Simulation summary

When Sc6Pb5 (Ibam) is calculated with DFT (r2SCAN), the real part of the dielectric constant at a wavelength of 633 nm is 3.4 and the dielectric loss factor ε″ at 633 nm wavelength is 21.
When LaPdPt2 (P4/mmm) is calculated with DFT (r2SCAN), the real part of the dielectric constant at a wavelength of 633 nm is 15 and the dielectric loss factor ε″ at 633 nm wavelength is 22.
When MgZn5 (P6/mmm) is calculated with DFT (r2SCAN), the real part of the dielectric constant at a wavelength of 633 nm is -11 and the dielectric loss factor ε″ at 633 nm wavelength is 22.
We ran DFT (r2SCAN) on CaZn2Sn2 (P4/nmm) and found that its real part of the dielectric constant at a wavelength of 633 nm is 11 and its dielectric loss factor ε″ at 633 nm wavelength is 27.
We ran DFT (r2SCAN) on Ca3Al2Si2 (Immm) and found that its real part of the dielectric constant at a wavelength of 633 nm is 11 and its dielectric loss factor ε″ at 633 nm wavelength is 16.
When Ca2Pt3AuGa4 (P-4m2) is calculated with DFT (r2SCAN), the real part of the dielectric constant at a wavelength of 633 nm is -12 and the dielectric loss factor ε″ at 633 nm wavelength is 11.
We ran DFT (r2SCAN) on Mg2TiRh2 (Cmmm) and found that its real part of the dielectric constant at a wavelength of 633 nm is -0.91 and its dielectric loss factor ε″ at 633 nm wavelength is 19.
We ran DFT (r2SCAN) on Ta2RuRh (C2/m) and found that its real part of the dielectric constant at a wavelength of 633 nm is 3.7 and its dielectric loss factor ε″ at 633 nm wavelength is 28.